Compound; Method; Remark; Theoretical lower sheet's gap [eV]; Theoretical upper sheet's gap [eV]
monolayer ZrSe2 stacked on monolayer BiClTe; HSE06 with r²SCAN's spin-orbit shift; -; 1.54; 1.08
monolayer AlOCl stacked on monolayer PdSe2; HSE06 with r²SCAN's spin-orbit shift; -; 2.25; 7.51
monolayer GaS stacked on monolayer HfNI; HSE06 with r²SCAN's spin-orbit shift; -; 1.37; 3.30
monolayer SnSb2Te4 stacked on monolayer HfS2; HSE06 with r²SCAN's spin-orbit shift; unreliable, as it has next to no gap; 2.01; 0.585
BN on PbI2; HSE06 with r²SCAN's spin-orbit shift; -; 2.54; 5.65
monolayer WTe2 stacked on monolayer WSTe; HSE06 with r²SCAN's spin-orbit shift; -; 1.65; 1.14
monolayer WSe2 stacked on monolayer WSeS; HSE06 with r²SCAN's spin-orbit shift; -; 1.90; 1.72
monolayer ZrSe3 stacked on monolayer WS2; HSE06 with r²SCAN's spin-orbit shift; -; 2.04; 1.22